Calculated properties

La₃BeAlS₇ (P6₃), Li substituting for Be
functional: DD-RSH-CAM
(+/-) transition level above the valence band: 0.85 eV
(+/-) transition level below the conduction band: 2.47 eV

Zn2Sn2As3P (C2), interstitial H, in the growth that favours it most
functional: r2SCAN+rVV10 with HSE06 band edges
E_f(q = +1, EF = E_VBM): 1.02 eV
E_f(q = -1, EF = E_VBM): 2.72 eV

HfO₂ (Pca2₁), Mg substituting for Hf next to Al substituting for Hf
functional: PBE0
remark: the host may rearrange around Al_Hf–Mg_Hf(0); the host may rearrange around Mg_Hf(0)
Eb (energy released on pairing) for (Al_Hf-Mg_Hf)× from Al_Hf× + Mg_Hf×: 1.30 eV

RbAuUSe₃(011) (Cmcm), Au-terminated, with Se beneath
functional: r2SCAN+rVV10
Δz of surface Au (positive away from the slab center): -0.46 angstrom

Cu₂CdGeSe₂S₂(001) (C2), terminated by half a plane of Cd, with Se beneath, from the bulk band edges
functional: r2SCAN meta-GGA
electron affinity (EA): 4.45 eV

Ba₂Si (Pnma), C substituting for Si
functional: r2SCAN with HSE06 band edges
remark: further charges may be stable
number of unpaired spins in charge state +2: 2
number of unpaired spins in charge state +1: 1

Sr₂RhO₄ (I4₁/acd), dilute La solute
functional: r2SCAN meta-GGA
remark: it replaces Sr; with a chemical potential of -5.07 eV for the replaced atom
ΔH_sol (elemental solute reference): -7.72 eV

Cu₂CdSiSe₄(120) (Pmn2₁), CuSe-terminated, with CdSe and Se beneath
functional: r2SCAN meta-GGA
Δz of surface Cu (positive away from the slab center): -0.66 angstrom
Δz of surface Se (positive away from the slab center): -0.01 angstrom